Computed values

optB88-vdW gives orthorhombic KH2I in Pmmn a lowest optical phonon at the zone centre (negative if imaginary) of -173.8 cm⁻¹.

PBEsol gives orthorhombic Y4AsP2Te in Cmmm (at the lattice parameters of Sc4AsP2Te) a lowest optical phonon at the zone centre (negative if imaginary) of 98.57 cm⁻¹.

r2SCAN gives MoAg3 in Pmmm a lowest optical phonon at the zone centre (negative if imaginary) of 56.74 cm⁻¹.

r2SCAN predicts that monoclinic Pb2O3 in P21/c (8 GPa) has a lowest optical phonon at the zone centre (negative if imaginary) of 46.77 cm⁻¹, a mean electronic relative permittivity of 6.746 and a long-wavelength refractive index (mean over directions) of 2.597.